Calculations on conduction electrons in TlClO3 (space group R3m, rhombohedral) with HSE06+SOC yield a Seebeck coefficient at 600 K and a carrier concentration of 1e+18 cm⁻³ of -692 uV/K, a Seebeck coefficient at 600 K and a carrier concentration of 1e+19 cm⁻³ of -494 uV/K, a Seebeck coefficient at 600 K and a carrier concentration of 1e+20 cm⁻³ of -301 uV/K and a Seebeck coefficient at 600 K and a carrier concentration of 1e+21 cm⁻³ of -138 uV/K.
With HSE06+SOC, we obtain for holes in ZnPo (space group F-43m) a Seebeck coefficient at 600 K and a carrier concentration of 1e+18 cm⁻³ of -49 uV/K, a Seebeck coefficient at 600 K and a carrier concentration of 1e+19 cm⁻³ of 106 uV/K and a Seebeck coefficient at 600 K and a carrier concentration of 1e+20 cm⁻³ of 129 uV/K.
With r2SCAN+SOC, we obtain for p-type transport in Sr2Zn3O5 (space group Immm, orthorhombic) (remark: The undoped crystal's own electrons and holes change the coefficient by 10 μV/K or more up to 10¹⁸ per cm³ at 900 K, and the second set's often at heavier doping and lower temperature too. Those values hang on the gap, and on giving electrons and holes the same relaxation time. r2SCAN usually makes a gap too narrow. HSE06 gives these bands a gap of 2.01 eV) a Seebeck coefficient at 600 K and a carrier concentration of 1e+18 cm⁻³ of 696 uV/K, a Seebeck coefficient at 600 K and a carrier concentration of 1e+19 cm⁻³ of 498 uV/K, a Seebeck coefficient at 600 K and a carrier concentration of 1e+20 cm⁻³ of 300 uV/K and a Seebeck coefficient at 600 K and a carrier concentration of 1e+21 cm⁻³ of 108 uV/K.
Calculations on conduction electrons in Na3BiO4 (space group P2/c, monoclinic) with HSE06+SOC yield a Seebeck coefficient at 600 K and a carrier concentration of 1e+18 cm⁻³ of -475 uV/K, a Seebeck coefficient at 600 K and a carrier concentration of 1e+19 cm⁻³ of -280 uV/K and a Seebeck coefficient at 600 K and a carrier concentration of 1e+20 cm⁻³ of -113 uV/K.
With HSE06+SOC, we obtain for p-type transport in scheelite SrWO4 a Seebeck coefficient at 600 K and a carrier concentration of 1e+18 cm⁻³ of 806 uV/K, a Seebeck coefficient at 600 K and a carrier concentration of 1e+19 cm⁻³ of 608 uV/K, a Seebeck coefficient at 600 K and a carrier concentration of 1e+20 cm⁻³ of 411 uV/K and a Seebeck coefficient at 600 K and a carrier concentration of 1e+21 cm⁻³ of 222 uV/K.
With r2SCAN+SOC, we obtain for p-type transport in LaTeF (space group P6_3/mmc, hexagonal) (remark: The undoped crystal's own electrons and holes change the coefficient by 10 μV/K or more up to 10¹⁸ per cm³ at 900 K, and the second set's often at heavier doping and lower temperature too. Those values hang on the gap, and on giving electrons and holes the same relaxation time. r2SCAN usually makes a gap too narrow. HSE06 gives these bands a gap of 1.36 eV) a Seebeck coefficient at 600 K and a carrier concentration of 1e+18 cm⁻³ of 511 uV/K, a Seebeck coefficient at 600 K and a carrier concentration of 1e+19 cm⁻³ of 317 uV/K, a Seebeck coefficient at 600 K and a carrier concentration of 1e+20 cm⁻³ of 155 uV/K and a Seebeck coefficient at 600 K and a carrier concentration of 1e+21 cm⁻³ of 73 uV/K.
With HSE06+SOC, we obtain for electrons in KP (space group P212121) a Seebeck coefficient at 600 K and a carrier concentration of 1e+18 cm⁻³ of -567 uV/K, a Seebeck coefficient at 600 K and a carrier concentration of 1e+19 cm⁻³ of -370 uV/K, a Seebeck coefficient at 600 K and a carrier concentration of 1e+20 cm⁻³ of -184 uV/K and a Seebeck coefficient at 600 K and a carrier concentration of 1e+21 cm⁻³ of -60 uV/K.
Calculations on p-type transport in Lu2Sn2O7 (space group Fd-3m, cubic) with r2SCAN+SOC yield a Seebeck coefficient at 600 K and a carrier concentration of 1e+18 cm⁻³ of 816 uV/K, a Seebeck coefficient at 600 K and a carrier concentration of 1e+19 cm⁻³ of 617 uV/K, a Seebeck coefficient at 600 K and a carrier concentration of 1e+20 cm⁻³ of 420 uV/K and a Seebeck coefficient at 600 K and a carrier concentration of 1e+21 cm⁻³ of 227 uV/K.
Calculations on conduction electrons in InSbSe4 (space group P2/m, monoclinic) with HSE06+SOC yield a Seebeck coefficient at 600 K and a carrier concentration of 1e+18 cm⁻³ of -31 uV/K, a Seebeck coefficient at 600 K and a carrier concentration of 1e+19 cm⁻³ of -75 uV/K and a Seebeck coefficient at 600 K and a carrier concentration of 1e+20 cm⁻³ of -130 uV/K.
Calculations on electrons in alpha-Sn2P2O7 (space group P21/c) with HSE06+SOC yield a Seebeck coefficient at 600 K and a carrier concentration of 1e+18 cm⁻³ of -634 uV/K, a Seebeck coefficient at 600 K and a carrier concentration of 1e+19 cm⁻³ of -436 uV/K, a Seebeck coefficient at 600 K and a carrier concentration of 1e+20 cm⁻³ of -245 uV/K and a Seebeck coefficient at 600 K and a carrier concentration of 1e+21 cm⁻³ of -89 uV/K.
Calculations on holes in clinopyroxene ZnSiO3 (space group C2/c) with r2SCAN+SOC yield a Seebeck coefficient at 600 K and a carrier concentration of 1e+18 cm⁻³ of 813 uV/K, a Seebeck coefficient at 600 K and a carrier concentration of 1e+19 cm⁻³ of 615 uV/K, a Seebeck coefficient at 600 K and a carrier concentration of 1e+20 cm⁻³ of 418 uV/K and a Seebeck coefficient at 600 K and a carrier concentration of 1e+21 cm⁻³ of 227 uV/K.
With r2SCAN+SOC, we obtain for p-type transport in Ca3BN3 (space group P4/mmm, tetragonal) (remark: The undoped crystal's own electrons and holes change the coefficient by 10 μV/K or more up to 10¹⁸ per cm³ at 900 K, and the second set's often at heavier doping and lower temperature too. Those values hang on the gap, and on giving electrons and holes the same relaxation time. r2SCAN usually makes a gap too narrow. HSE06 gives these bands a gap of 1.32 eV) a Seebeck coefficient at 600 K and a carrier concentration of 1e+18 cm⁻³ of 662 uV/K, a Seebeck coefficient at 600 K and a carrier concentration of 1e+19 cm⁻³ of 465 uV/K, a Seebeck coefficient at 600 K and a carrier concentration of 1e+20 cm⁻³ of 267 uV/K and a Seebeck coefficient at 600 K and a carrier concentration of 1e+21 cm⁻³ of 81 uV/K.
With r2SCAN+SOC, we obtain for p-type transport in K2ReH9 (space group P-62m, hexagonal) (remark: The holes are so heavy that they may hop rather than move in bands, which the calculation assumes) a Seebeck coefficient at 600 K and a carrier concentration of 1e+18 cm⁻³ of 776 uV/K, a Seebeck coefficient at 600 K and a carrier concentration of 1e+19 cm⁻³ of 577 uV/K, a Seebeck coefficient at 600 K and a carrier concentration of 1e+20 cm⁻³ of 379 uV/K and a Seebeck coefficient at 600 K and a carrier concentration of 1e+21 cm⁻³ of 181 uV/K.
With HSE06+SOC, we obtain for conduction electrons in KH2PO4 (space group P-1, triclinic) a Seebeck coefficient at 600 K and a carrier concentration of 1e+18 cm⁻³ of -499 uV/K, a Seebeck coefficient at 600 K and a carrier concentration of 1e+19 cm⁻³ of -303 uV/K and a Seebeck coefficient at 600 K and a carrier concentration of 1e+20 cm⁻³ of -128 uV/K.
With HSE06+SOC, we obtain for p-type transport in BaCuSi2P3 (space group P2_1/m, monoclinic) a Seebeck coefficient at 600 K and a carrier concentration of 1e+18 cm⁻³ of 564 uV/K, a Seebeck coefficient at 600 K and a carrier concentration of 1e+19 cm⁻³ of 368 uV/K, a Seebeck coefficient at 600 K and a carrier concentration of 1e+20 cm⁻³ of 187 uV/K and a Seebeck coefficient at 600 K and a carrier concentration of 1e+21 cm⁻³ of 51 uV/K.
Calculations on conduction electrons in Ba2GeS4 (space group P2_1/m, monoclinic) with r2SCAN+SOC yield a Seebeck coefficient at 600 K and a carrier concentration of 1e+18 cm⁻³ of -631 uV/K, a Seebeck coefficient at 600 K and a carrier concentration of 1e+19 cm⁻³ of -433 uV/K, a Seebeck coefficient at 600 K and a carrier concentration of 1e+20 cm⁻³ of -240 uV/K and a Seebeck coefficient at 600 K and a carrier concentration of 1e+21 cm⁻³ of -79 uV/K.
Calculations on conduction electrons in beta-KSiH3 (space group Pnma, orthorhombic) with r2SCAN+SOC yield a Seebeck coefficient at 600 K and a carrier concentration of 1e+18 cm⁻³ of -625 uV/K, a Seebeck coefficient at 600 K and a carrier concentration of 1e+19 cm⁻³ of -430 uV/K, a Seebeck coefficient at 600 K and a carrier concentration of 1e+20 cm⁻³ of -257 uV/K and a Seebeck coefficient at 600 K and a carrier concentration of 1e+21 cm⁻³ of -138 uV/K.
Calculations on conduction electrons in NaNdSe2 (space group R-3m, rhombohedral) with r2SCAN+SOC yield a Seebeck coefficient at 600 K and a carrier concentration of 1e+18 cm⁻³ of -613 uV/K, a Seebeck coefficient at 600 K and a carrier concentration of 1e+19 cm⁻³ of -415 uV/K, a Seebeck coefficient at 600 K and a carrier concentration of 1e+20 cm⁻³ of -224 uV/K and a Seebeck coefficient at 600 K and a carrier concentration of 1e+21 cm⁻³ of -77 uV/K.
Calculations on p-type transport in YAgSn (space group P6_3mc, hexagonal) with HSE06+SOC yield a Seebeck coefficient at 600 K and a carrier concentration of 1e+18 cm⁻³ of -23 uV/K, a Seebeck coefficient at 600 K and a carrier concentration of 1e+19 cm⁻³ of -23 uV/K, a Seebeck coefficient at 600 K and a carrier concentration of 1e+20 cm⁻³ of -21 uV/K and a Seebeck coefficient at 600 K and a carrier concentration of 1e+21 cm⁻³ of 21 uV/K.
Calculations on conduction electrons in Dy2NiAs2 (space group P6_3/mmc, hexagonal) with HSE06 hybrid DFT yield a Seebeck coefficient at 600 K and a carrier concentration of 1e+18 cm⁻³ of -20 uV/K, a Seebeck coefficient at 600 K and a carrier concentration of 1e+19 cm⁻³ of -20 uV/K, a Seebeck coefficient at 600 K and a carrier concentration of 1e+20 cm⁻³ of -22 uV/K and a Seebeck coefficient at 600 K and a carrier concentration of 1e+21 cm⁻³ of -30 uV/K.
Calculations on holes in C4H8Cl2GeO2 (space group C2/c) with HSE06+SOC yield a Seebeck coefficient at 600 K and a carrier concentration of 1e+18 cm⁻³ of 758 uV/K, a Seebeck coefficient at 600 K and a carrier concentration of 1e+19 cm⁻³ of 560 uV/K, a Seebeck coefficient at 600 K and a carrier concentration of 1e+20 cm⁻³ of 362 uV/K and a Seebeck coefficient at 600 K and a carrier concentration of 1e+21 cm⁻³ of 168 uV/K.
Calculations on electrons in In2SiS3 (space group P-1) with r2SCAN+SOC yield a Seebeck coefficient at 600 K and a carrier concentration of 1e+18 cm⁻³ of -631 uV/K, a Seebeck coefficient at 600 K and a carrier concentration of 1e+19 cm⁻³ of -434 uV/K, a Seebeck coefficient at 600 K and a carrier concentration of 1e+20 cm⁻³ of -244 uV/K and a Seebeck coefficient at 600 K and a carrier concentration of 1e+21 cm⁻³ of -90 uV/K.
With r2SCAN+SOC, we obtain for holes in SrZr4(AsO4)6 (space group R-3) (remark: The holes are so heavy that they may hop rather than move in bands, which the calculation assumes) a Seebeck coefficient at 600 K and a carrier concentration of 1e+18 cm⁻³ of 820 uV/K, a Seebeck coefficient at 600 K and a carrier concentration of 1e+19 cm⁻³ of 622 uV/K, a Seebeck coefficient at 600 K and a carrier concentration of 1e+20 cm⁻³ of 423 uV/K and a Seebeck coefficient at 600 K and a carrier concentration of 1e+21 cm⁻³ of 223 uV/K.
With r2SCAN+SOC, we obtain for conduction electrons in GaAl3P4 (space group P-43m, cubic) a Seebeck coefficient at 600 K and a carrier concentration of 1e+18 cm⁻³ of -607 uV/K, a Seebeck coefficient at 600 K and a carrier concentration of 1e+19 cm⁻³ of -409 uV/K, a Seebeck coefficient at 600 K and a carrier concentration of 1e+20 cm⁻³ of -217 uV/K and a Seebeck coefficient at 600 K and a carrier concentration of 1e+21 cm⁻³ of -74 uV/K.
With r2SCAN+SOC, we obtain for conduction electrons in CuAlSiSe4 (space group I-4, tetragonal) a Seebeck coefficient at 600 K and a carrier concentration of 1e+18 cm⁻³ of -650 uV/K, a Seebeck coefficient at 600 K and a carrier concentration of 1e+19 cm⁻³ of -452 uV/K, a Seebeck coefficient at 600 K and a carrier concentration of 1e+20 cm⁻³ of -258 uV/K and a Seebeck coefficient at 600 K and a carrier concentration of 1e+21 cm⁻³ of -107 uV/K.
Calculations on holes in Ba2SrAl2As4 (space group C2/m) with HSE06+SOC yield a Seebeck coefficient at 600 K and a carrier concentration of 1e+18 cm⁻³ of 610 uV/K, a Seebeck coefficient at 600 K and a carrier concentration of 1e+19 cm⁻³ of 416 uV/K, a Seebeck coefficient at 600 K and a carrier concentration of 1e+20 cm⁻³ of 226 uV/K and a Seebeck coefficient at 600 K and a carrier concentration of 1e+21 cm⁻³ of 71 uV/K.
Calculations on p-type transport in K2NaYF6 (space group Fm-3m, cubic) with r2SCAN+SOC (remark: The holes are so heavy that they may hop rather than move in bands, which the calculation assumes) yield a Seebeck coefficient at 600 K and a carrier concentration of 1e+18 cm⁻³ of 875 uV/K, a Seebeck coefficient at 600 K and a carrier concentration of 1e+19 cm⁻³ of 676 uV/K, a Seebeck coefficient at 600 K and a carrier concentration of 1e+20 cm⁻³ of 478 uV/K and a Seebeck coefficient at 600 K and a carrier concentration of 1e+21 cm⁻³ of 278 uV/K.
Calculations on p-type transport in CdAsP (space group I2_12_12_1, orthorhombic) with r2SCAN+SOC (remark: The undoped crystal's own electrons and holes change the coefficient by 10 μV/K or more up to 10¹⁸ per cm³ at 900 K, and the second set's often at heavier doping and lower temperature too. Those values hang on the gap, and on giving electrons and holes the same relaxation time. r2SCAN usually makes a gap too narrow. HSE06 gives these bands a gap of 1.16 eV) yield a Seebeck coefficient at 600 K and a carrier concentration of 1e+18 cm⁻³ of 612 uV/K, a Seebeck coefficient at 600 K and a carrier concentration of 1e+19 cm⁻³ of 415 uV/K, a Seebeck coefficient at 600 K and a carrier concentration of 1e+20 cm⁻³ of 223 uV/K and a Seebeck coefficient at 600 K and a carrier concentration of 1e+21 cm⁻³ of 70 uV/K.
Calculations on p-type transport in Cu2MoSe4 (space group I-42m, tetragonal) with HSE06+SOC yield a Seebeck coefficient at 600 K and a carrier concentration of 1e+18 cm⁻³ of 639 uV/K, a Seebeck coefficient at 600 K and a carrier concentration of 1e+19 cm⁻³ of 442 uV/K, a Seebeck coefficient at 600 K and a carrier concentration of 1e+20 cm⁻³ of 255 uV/K and a Seebeck coefficient at 600 K and a carrier concentration of 1e+21 cm⁻³ of 116 uV/K.
With r2SCAN+SOC, we obtain for p-type transport in K4Be3O5 (space group C2/c, monoclinic) (remark: The holes are so heavy that they may hop rather than move in bands, which the calculation assumes) a Seebeck coefficient at 600 K and a carrier concentration of 1e+18 cm⁻³ of 848 uV/K, a Seebeck coefficient at 600 K and a carrier concentration of 1e+19 cm⁻³ of 650 uV/K, a Seebeck coefficient at 600 K and a carrier concentration of 1e+20 cm⁻³ of 451 uV/K and a Seebeck coefficient at 600 K and a carrier concentration of 1e+21 cm⁻³ of 255 uV/K.
With r2SCAN+SOC, we obtain for p-type transport in cubic CeO2 a Seebeck coefficient at 600 K and a carrier concentration of 1e+18 cm⁻³ of 854 uV/K, a Seebeck coefficient at 600 K and a carrier concentration of 1e+19 cm⁻³ of 655 uV/K, a Seebeck coefficient at 600 K and a carrier concentration of 1e+20 cm⁻³ of 457 uV/K and a Seebeck coefficient at 600 K and a carrier concentration of 1e+21 cm⁻³ of 263 uV/K.
With r2SCAN+SOC, we obtain for conduction electrons in Cd2(SO4)(OH)2 (space group C2/c, monoclinic) a Seebeck coefficient at 600 K and a carrier concentration of 1e+18 cm⁻³ of -474 uV/K, a Seebeck coefficient at 600 K and a carrier concentration of 1e+19 cm⁻³ of -279 uV/K and a Seebeck coefficient at 600 K and a carrier concentration of 1e+20 cm⁻³ of -110 uV/K.